DFT results

Formula  Space group  Case  Method  Remark  ⁶⁹Ga quadrupolar coupling constant CQ [MHz]  Asymmetry parameter of the electric-field-gradient (EFG) tensor  Spin density integrated over the atom's Voronoi cell [electrons]  l = 0 projected spin population in the atom's PAW sphere [electrons]  Site-projected net spin of p character (PAW sphere) [electrons]  Integrated d spin density inside the atomic PAW sphere [electrons]
wurtzite GaN  P63mc  F on N's site next to Mg on Ga's site, charge 0, spin 1/2, about C1 symmetry, nucleus: Ga with 4 N at 1.94 to 1.95 Å, 3.15 Å from the atom with the most spin  DFT-HSE06  this charge is never the stable one  -3.46  0.44  0.009  0.004  0.004  0.002